First-principles data

gas-phase EI fragmentation pathway Ni(NH2)2 + e⁻ → [Ni(NH2)]⁺ + NH2 + 2e⁻ by CCSD(T)//ωB97X-D3(BJ) (remark: not checked against measurements) -> thermodynamic threshold energy at 0 K 11.00 eV
gas-phase reaction ZrCp2(OtBu)2 → ZrCp2(OtBu) + OtBu by PBE0-D3(BJ) (remark: not checked against measurements) -> bond strength as the dissociation enthalpy at T = 298 K 379.1 kJ/mol, entropy of reaction, ΔS_rxn (T = 298 K, P = 1 bar) 205 J/(mol K)